Computed values

Within r2SCAN+rVV10//rev-vdW-DF2, the decomposition of chemisorbed or physisorbed SiI₃OCH(CH₃)₂ to surface-bound SiI₂OCH(CH₃)₂ and I on Si/Ti-terminated Ti₅Si₃(0001) (remark: the same calculation in rev-vdW-DF2 missed its lab check; run without spin, with rev-vdW-DF2's change with spin added; the program warned about an electronic state; an adsorbate has partly split; it probably has a faster way to split) is found to have an activation energy from the adsorbed reactant of 0.11 eV.
Within RPBE//rev-vdW-DF2, the SiH₂Cl₂* → SiH₂Cl* + Cl* step on NiSi(111) with Ni/Si termination and a dmap precoverage of 1.9 nm⁻² (1.54 nm² cell, dmap: 1-dimethylamino-2-propoxide) (remark: an adsorbed state may be short-lived; only a state on top of the layer, and a chemisorbed one may have been missed; the layer has a lower arrangement that the search missed; the barrier may be too high, as the path starts above the reactants' lowest state; only an estimate, as no saddle converged; the reactant is unbound in this method, so this means little) is found to have an activation energy from the adsorbed reactant of 1.44 eV.
the reaction Cu(P(CH3)3)(acac)* → Cu(P(CH3)3)* + acac* on Al-terminated θ-CuAl2(001) precovered with 1.6 acac per nm² (1.83 nm² cell, acac: acetylacetonate) was studied in r2SCAN+rVV10//rev-vdW-DF2 (remark: the same calculation in rev-vdW-DF2 missed its lab check on clean surfaces' barriers; the surface itself rearranges; an adsorbed state may be short-lived; it may split as it lands; the layer rearranges into a higher form than its reference, and a lower one may exist; only an estimate, as no saddle converged), where its activation energy from the adsorbed reactant equals 0.26 eV.
Within rev-vdW-DF2, SiBrCH₃* → SiCH₃* + Br* on the Si/Ti-terminated C54-TiSi₂(131) surface (lattice parameters a < b < c) (remark: this method missed its lab check) is found to have an activation energy from the adsorbed reactant of 0.05 eV.
Within optB88-vdW//rev-vdW-DF2, the reaction Si2H6* → 2 SiH3* on Si-terminated Mo3Si(110) precovered with 3.7 PF3 per nm² (1.35 nm² cell) (remark: the same calculation in rev-vdW-DF2 missed its lab check on clean surfaces' barriers; the layer rearranges into a higher form than its reference, and a lower one may exist; the saddle is mainly another motion than the bond's breaking) is found to have an activation energy from the adsorbed reactant of 0.17 eV, an activation barrier for the back reaction starting from separately adsorbed products of 0.52 eV and an E_TS relative to the gas-phase reactant of -0.70 eV.
Within RPBE//rev-vdW-DF2, the reaction HCHO* → HCO* + H* on Ir(111) precovered with 7.8 CO per nm² (1.03 nm² cell) (remark: the layer rearranges into a higher form than its reference, and a lower one may exist; the saddle is mainly another motion than the bond's breaking; the reactant is unbound in this method, so this means little) is found to have an activation energy from the adsorbed reactant of 0.22 eV.
the reaction CH3CH2CH* → CH3CH2C* + H* on Si-terminated HfSi(210) (axes b < c < a) was studied in optB88-vdW//rev-vdW-DF2 (remark: the same calculation in rev-vdW-DF2 missed its lab check), where its activation energy from the adsorbed reactant equals 1.10 eV.
Within r2SCAN+rVV10//rev-vdW-DF2, the elementary step MoO(acac)* → O* + Mo(acac)* over Mo(321) (acac: acetylacetonate) (remark: the same calculation in rev-vdW-DF2 missed its lab check) is found to have an activation energy from the adsorbed reactant of 0.97 eV.
Within RPBE//rev-vdW-DF2, AlH₂Cl(ads) → AlHCl(ads) + H(ads) on Al-terminated NiAl(100) is found to have an activation energy from the adsorbed reactant of 0.36 eV and an E_TS relative to the gas-phase reactant of -1.84 eV.
the reaction HfH(cyclo[CCHCHCHCH])(NH)Cl* → HfH(cyclo[CCHCHCHCH])(NH)* + Cl* on Hf/N-terminated HfN(100) was studied in RPBE//rev-vdW-DF2, where its activation energy from the adsorbed reactant equals 0.06 eV.
the reaction TaH(NH2)Cp2* → TaHCp2(NH)* + H* on N-terminated ε-TaN(10-11) was studied in r2SCAN+rVV10//rev-vdW-DF2 (remark: the same calculation in rev-vdW-DF2 missed its lab check; an adsorbate's ring lies on the surface, and has nearly left its metal), where its activation energy from the adsorbed reactant equals 0.62 eV.
Within r2SCAN+rVV10//rev-vdW-DF2, the reaction SiH2Cl2* → SiHCl2* + H* on Si-terminated tetragonal WSi2(112) precovered with 14.5 F per nm² (1.24 nm² cell) (remark: the same calculation in rev-vdW-DF2 missed its lab check on clean surfaces' barriers; the surface itself rearranges; the layer rearranges into a lower form than its reference; the layer has a lower arrangement that the search missed; counts from the reactant's rearranged layer; may include a further rebuilding of the surface) is found to have an activation energy from the adsorbed reactant of 1.02 eV.
Within RPBE//rev-vdW-DF2, the reaction Ru(C6H6)* → Ru(cyclo[CCHCHCHCHCH])* + H* on Ru/Si-terminated CsCl-type RuSi(110) precovered with 14.4 Si per nm² (simulation cell of 0.97 nm² in the surface plane) (remark: the surface itself rearranges; the barrier may be too low, as DFT didn't follow the whole path) is found to have an activation energy from the adsorbed reactant of 2.00 eV and an activation barrier for the back reaction starting from separately adsorbed products of 1.39 eV.
Within rev-vdW-DF2, the reaction SiHCl3* → SiHCl2* + Cl* on Si-terminated tetragonal MoSi2(112) precovered with 5.6 I per nm² (1.24 nm² cell) (remark: this method missed its lab check on clean surfaces' barriers; the surface itself rearranges; the barrier may be too high, as the path starts above the reactants' lowest state; the layer rearranges into a higher form than its reference, and a lower one may exist; the search may have missed a lower arrangement of the layer) is found to have an activation energy from the adsorbed reactant of 1.75 eV.
the reaction Rh(hfac)(CO)2* → Rh(CO)2* + hfac* on Rh(111) precovered with 2.5 I per nm² (1.57 nm² cell, hfac: hexafluoroacetylacetonate) was studied in r2SCAN+rVV10//rev-vdW-DF2 (remark: the same calculation in rev-vdW-DF2 missed its lab check on clean surfaces' barriers; the barrier may be too high, as the path starts above the reactants' lowest state; the slab's lower magnetic state isn't used), where its activation energy from the adsorbed reactant equals 1.18 eV and its E_TS relative to the gas-phase reactant equals -2.94 eV.
HCHO* dissociation to HCO* + H* on CH₃/Ru(0001) with 5.9 CH₃ species/nm² (simulation cell of 1.02 nm² in the surface plane) was studied in r2SCAN+rVV10//rev-vdW-DF2 (remark: the same calculation in rev-vdW-DF2 missed its lab check on clean surfaces' barriers), where its activation energy from the adsorbed reactant equals 0.14 eV and its E_TS(covered) − E_TS(clean), both relative to the gas phase equals 0.36 eV.